Rh4Ir (#87) by r²SCAN -> nearest neighbours (Rh–Rh) 2.68 Å, nearest neighbours (Rh–Ir) 2.69 Å